## triclinic LaAu9Zn3 in P-1, neutral Au_i center, 26-atom cell
HSE06 hybrid DFT results
density of states within about 0.4 eV of the Fermi level: 0.282 states/eV per atom

## orthorhombic In4GaTe4Se in Imm2, neutral In_Te center (site 2 of 4), 30-atom cell, from the pure elements
PET-OMat-S (machine-learned potential) results
formation energy: 0.67 eV

## trigonal Ga7AlTeSe7 in P3m1, neutral Te_Se center (site 7 of 7), 48-atom cell, from the pure elements
optB86b-vdW results
remark: doubtful: it includes the strain energy of another functional's geometry
formation energy: 0.60 eV

## La5Ru2Sn in Fmmm, neutral Ru-on-La antisite (site 3 of 3), 32-atom cell
r2SCAN meta-GGA results
density of states within about 0.4 eV of the Fermi level: 0.785 states/eV per atom

## monoclinic Co2Pt2NiAl in C2/m
MACE-MPA-0 (machine-learned potential) results
lowest optical phonon at the zone centre (negative if imaginary): 82.47 cm⁻¹

## trigonal InGaAl4P6 in P3m1, neutral Vac_Al center (site 2 of 4), 36-atom cell
GGA-PBEsol results
remark: doubtful: the cell isn't fully relaxed
net spin moment of the cell: 0.975 μB
largest spin moment on one atom: 0.151 μB

## tetragonal YGe in I41/amd, (001) face, 16.0 Å film
PET-MAD-S 1.6 (machine-learned potential) results
surface energy: 1.02 J/m2

## hexagonal Ta3Bi2S6 in P63/mcm
TM results
density of states within about 0.4 eV of the Fermi level: 0.378 states/eV per atom

## tetragonal Cs2VF4 in I4/mmm, (001) face, 7.3 Å film
r2SCAN meta-GGA results
remark: not the ground state
largest spin moment on one atom: 2.412 μB

## monoclinic Cs2WO2F4 in C2/m
vdW-DF3-opt2 results
calculated widest gap near the Fermi level: 2.432 eV
calculated gap between filled and empty levels: 2.432 eV

## tetragonal ScRh2Pt in P4/mmm
r2SCAN meta-GGA results
lattice constant a: 3.942 Å
lattice constant c: 3.882 Å

## tetragonal Nb2MoGa2 in P4/mbm, (100) face, 6.7 Å film
MVS results
work function: 4.35 eV